First-principles data

GaN (space group P63mc) doped with 1.2×10²¹ cm⁻³ Cd (2.78% of the Ga sublattice), periodic array of neutral dopants, at the undoped r2SCAN lattice, no spin-orbit coupling
functional: HSE06 on r2SCAN geometries
remark: not checked against measurements; its carriers are neither clearly free nor bound; the valence band edge is ill-defined
theoretical mean energy of the second-lowest minority-spin impurity band in the gap (above the valence band edge): 0.46 eV
theoretical bottom of the second-lowest minority-spin impurity band in the gap (above the valence band edge): 0.42 eV
theoretical top of the second-lowest minority-spin impurity band in the gap (above the valence band edge): 0.570 eV
filling of the second-lowest minority-spin impurity band in the gap: 25 %
share on Cd of the second-lowest minority-spin impurity band in the gap: 12 %
fraction of the second-lowest minority-spin in-gap impurity band localized on the neighbors of Cd: 45 %

3C polytype of SiC (F-43m) in which gallium substitutes for 1.56% of the carbon atoms (7.6×10²⁰ dopants per cm³), periodic array of neutral dopants, at the undoped r2SCAN lattice, no spin-orbit coupling
functional: TASK on r2SCAN geometries
remark: not checked against measurements
theoretical mean energy of the second-lowest minority-spin impurity band in the gap (above the valence band edge): 1.35 eV
theoretical bottom of the second-lowest minority-spin impurity band in the gap (above the valence band edge): 1.19 eV
theoretical top of the second-lowest minority-spin impurity band in the gap (above the valence band edge): 1.51 eV
filling of the second-lowest minority-spin impurity band in the gap: 52 %
share on Ga of the second-lowest minority-spin impurity band in the gap: 30 %
fraction of the second-lowest minority-spin in-gap impurity band localized on the neighbors of Ga: 24 %

4H polytype of SiC (P6₃mc) with indium substituted for 6.25% of its carbon atoms (3.0×10²¹ dopants per cm³), periodic array of neutral dopants, site beside 4 Si (hexagonal), at the undoped r2SCAN lattice, site symmetry 3m, no spin-orbit coupling
functional: HSE06 on r2SCAN geometries
remark: not checked against measurements; another form is close in energy, and other methods may prefer it
theoretical mean energy of the second-lowest minority-spin impurity band in the gap (above the valence band edge): 1.99 eV
theoretical bottom of the second-lowest minority-spin impurity band in the gap (above the valence band edge): 1.51 eV
theoretical top of the second-lowest minority-spin impurity band in the gap (above the valence band edge): 2.35 eV
filling of the second-lowest minority-spin impurity band in the gap: 100 %
share on In of the second-lowest minority-spin impurity band in the gap: 33 %
fraction of the second-lowest minority-spin in-gap impurity band localized on the neighbors of In: 26 %

3C-SiC (F-43m) with Al on 3.7% of the C sites (1.8×10²¹ cm⁻³), periodic array of neutral dopants, at the undoped r2SCAN lattice, no spin-orbit coupling
functional: LAK on r2SCAN geometries
remark: not checked against measurements; the valence band edge is ill-defined
theoretical mean energy of the second-lowest minority-spin impurity band in the gap (above the valence band edge): 1.62 eV
theoretical bottom of the second-lowest minority-spin impurity band in the gap (above the valence band edge): 1.31 eV
theoretical top of the second-lowest minority-spin impurity band in the gap (above the valence band edge): 1.94 eV
filling of the second-lowest minority-spin impurity band in the gap: 53 %
share on Al of the second-lowest minority-spin impurity band in the gap: 21 %
fraction of the second-lowest minority-spin in-gap impurity band localized on the neighbors of Al: 31 %

4H-SiC (P63mc) with Al on 1.56% of the C sites (7.6×10²⁰ cm⁻³), periodic array of neutral dopants, site beside 4 Si (hexagonal), at the undoped r2SCAN lattice, site symmetry 3m, no spin-orbit coupling
functional: r2SCAN meta-GGA
remark: not checked against measurements; another form is close in energy, and other methods may prefer it
theoretical mean energy of the second-lowest minority-spin impurity band in the gap (above the valence band edge): 1.41 eV
theoretical bottom of the second-lowest minority-spin impurity band in the gap (above the valence band edge): 1.15 eV
theoretical top of the second-lowest minority-spin impurity band in the gap (above the valence band edge): 1.62 eV
filling of the second-lowest minority-spin impurity band in the gap: 50 %
share on Al of the second-lowest minority-spin impurity band in the gap: 20 %
fraction of the second-lowest minority-spin in-gap impurity band localized on the neighbors of Al: 31 %